According to r2SCAN+rVV10, Pt(MeCp)Me3 adsorbed on fluorinated bixbyite In2O3(111), with 3.4 bridging F per nm² (coverage 0.56 per nm², intact) has a shortest nonbonded distance from C of the adsorbed species to In of the substrate surface of 3.02 Å, a largest adsorption-induced change in Pt-C bond length of 0.067 Å and a maximum change in C–C bond length upon adsorption of 0.012 Å.